At the r²SCAN level, B on Si's site next to Sn on Si's site in alpha-quartz SiO2 (P3221) (in its lowest form at each charge) (remark: the supercell may bias an open shell's anisotropy; not checked against measurements) shows a slope of the formation energy with tensile biaxial strain in the (001) plane (charge 0) of 12 meV/%, a slope of the formation energy with tensile strain under uniaxial stress along [100] (charge 0, minimum over orientations) of -22 meV/% and a slope of the formation energy with tensile strain under uniaxial stress along [100] (charge 0, maximum over orientations) of 45 meV/%. According to r²SCAN, the Mg–vacancy complex (Mg$_{Al}$–V$_{Al}$) in alpha-Al$_2$O$_3$ (R$\bar{3}$c) (minimum-energy configuration at every charge state) (remark: the pair may not be bound; the supercell may bias an open shell's anisotropy; not checked against measurements) has a slope of the formation energy with tensile biaxial strain in the (001) plane (charge -3, Fermi level at the valence band top) of -440 meV/%, a slope of the formation energy with tensile strain under uniaxial stress along [100] (charge -3, Fermi level at the valence band top, minimum over orientations) of -172 meV/% and a slope of the formation energy with tensile strain under uniaxial stress along [100] (charge -3, Fermi level at the valence band top, maximum over orientations) of -133 meV/%.